Calculated properties

When the anatase polymorph of TiO2 with 1 La and 1 Ta incorporated substitutionally at Ti sites for every 8 formula units (lowest-energy config. found, stress σ = 0) is calculated with HSE06 on r2SCAN+rVV10 geometries (remark: the same calculation in r2SCAN+rVV10 missed its lab check; the rutile cell is partly reconstructed; these methods wrongly put other TiO2 phases below rutile), the total energy with respect to the rutile phase is -105.1 meV per formula unit.
We ran r2SCAN+rVV10 on an α-PbO2-type TiO2 supercell (8 formula units) containing 1 Ce on the Ti sublattice (unstressed) (remark: this method missed its lab check; the α-PbO2-type cell is partly reconstructed; these methods wrongly put other TiO2 phases below rutile; the α-PbO2-type cell's phonons weren't tested) and found that its total energy with respect to the rutile phase is -76.5 meV per formula unit.
When (Ga, Sb) co-doped TiO2 in the α-PbO2 structure (1 Ga and 1 Sb on Ti sites per 8 f.u.) (lowest-energy config. found, stress σ = 0) is calculated with HSE06 on r2SCAN+rVV10 geometries (remark: the same calculation in r2SCAN+rVV10 missed its lab check; these methods wrongly put other TiO2 phases below rutile; the α-PbO2-type cell's phonons weren't tested), the total energy with respect to the rutile phase is 5.3 meV per formula unit.
We ran PBEsol on (Ga, Sb) co-doped TiO2 in the α-PbO2 structure (2 Ga and 2 Sb on Ti sites per 8 f.u.) (lowest-energy config. found, stress σ = 0) (remark: the same calculation in r2SCAN+rVV10 missed its lab check; these methods wrongly put other TiO2 phases below rutile; the α-PbO2-type cell's phonons weren't tested) and found that its total energy with respect to the rutile phase is 33.5 meV per formula unit.